Y₂HfN₃ [I4/mmm, #139], substitutional lanthanum impurity at the yttrium site (LaY), 1 in 10
functional: DFT-r2SCAN
length of lattice vector a: 3.391 Å
c: 14.34 Å
mean dopant–neighbour distance over the 6 closest atoms: 2.499 Å
ΔV/V (per-atom volumes): 1.945 %

CdI₂, freestanding sheet
functional: DFT-PBEsol
E_vac − E_CBM: 3.8 eV

Hf₂CoSn [P2₁/m, #11], (100) face, 16.3 Å film
functional: DFT-PBEsol
surface energy σ: 1.4 J/m^2

Mg₄Au₂Sn [R-3m, #166]
functional: DFT-PBEsol
B0: 61 GPa

Ca2IrAgC [P4/mmm], Pb substituting for Ag, 1 in 6
functional: DFT-r2SCAN
substitutional energy: -0.5 eV

Nb2Mn2FeAl [Cmcm]
functional: DFT-r2SCAN
cell volume per atom: 14 Å³/atom

InAuZrTe₃ [Cmcm, #63], (010) face, 7.5 Å film
functional: SG4
density of electronic states g(E) within roughly 0.2 eV on either side of the Fermi level: 0.131 states/eV per atom

La₃N₂S [P-3m1, #164]
functional: r²SCAN+SOC
density of electronic states g(E) within roughly 0.4 eV on either side of the Fermi level: 0.263 states/eV per atom

Sc4TeSe [Cmcm]
functional: DFT-HSE06
cell volume per atom: 21 Å³/atom

Ag₃Cu₂ [R-3m, #166]
functional: DFT-PBEsol
density of electronic states g(E) within roughly 0.2 eV on either side of the Fermi level: 0.277 states/eV per atom
G_Hill: 36.47 GPa
Young's modulus (Voigt–Reuss–Hill average): 100.2 GPa
elastic constant C11: 189.3 GPa
elastic constant C12: 107.8 GPa
elastic constant C13: 96.35 GPa

LaCoC [P2₁/c, #14], (010) face, 6.2 Å film
functional: HSE12s+SOC
E_vac − E_CBM: 2.3 eV

K₂TeBr₄I₂ [C2/m, #12], neutral iodine vacancy (VI), 36-atom cell
functional: SOGGA
remark: doubtful
calculated largest Eg near the Fermi energy: 0.868 eV

VCu2 [I4/mmm], (101) surface, 9.8 Å film
functional: MS-PBEl
WF: 4.4 eV

SrPd₂Zn [C2/m, #12], neutral strontium vacancy (VSr) (20-fold site), 36-atom cell, from the pure elements
functional: BEEF-vdW
remark: doubtful: it includes the strain energy of another functional's geometry
defect formation energy: 1.5 eV

Cu₃FeSe₄ [P-43m, #215]
functional: DFT-r2SCAN
length of lattice vector a: 5.524 Å

BaCa2Mg9 [R-3m], Ti substituting for Ca, 16.7% Ti
functional: PBEsol+DMFT
largest persistent d-electron local moment in the paramagnet: 2.505 μB
maximum equal-time d-shell moment: 2.784 μB

Mg₂Zn₅FeSe₄Te₄ [Cm, #8], close pair
functional: HSE12
calculated largest Eg near the Fermi energy: 1.950 eV
calculated energy gap between occupied and unoccupied states: 1.950 eV
net μ_spin per cell: 8 μB
highest spin moment of any atom: 3.634 μB

Ga₂Al₃As₄Sb [Imm2, #44], neutral aluminum vacancy (VAl) (site 1 of 3), 30-atom cell, from the pure elements
functional: DFT-PBEsol
defect formation energy: 3.7 eV

GeSi7 [Pmma], neutral Si-on-Ge antisite, 32-atom cell, Si-rich
functional: DFT-PBEsol
defect formation energy: 0.0 eV

Mn₂AgAl₃ [P4/mmm, #123], neutral aluminum antisite on the manganese site (AlMn), 24-atom cell
functional: r²SCAN+rVV10
density of electronic states g(E) within roughly 0.4 eV on either side of the Fermi level: 0.389 states/eV per atom
spin polarization near the Fermi level: -10.65 %
net μ_spin per cell: 19.52 μB
highest spin moment of any atom: 3.024 μB

YMnFeSi₂ [I-4m2, #119], (100) face, 7.7 Å film
functional: PBEsol+DMFT
largest persistent d-electron local moment in the paramagnet: 2.998 μB
maximum equal-time d-shell moment: 3.246 μB

Nb₆WPt [I4/mmm, #139], neutral niobium antisite on the platinum site (NbPt), 32-atom cell
functional: r²SCAN+SOC
density of electronic states g(E) within roughly 0.4 eV on either side of the Fermi level: 0.788 states/eV per atom

SrMg₂Pt [R3m, #160]
functional: DFT-PBEsol
minimum optical phonon frequency ω_min at the Γ point (imaginary modes negative): 75.96 cm^-1

Y₂ScTe₂ [P4/mbm, #127]
functional: MACE-MPA-0 (machine-learned potential)
minimum optical phonon frequency ω_min at the Γ point (imaginary modes negative): 48.53 cm^-1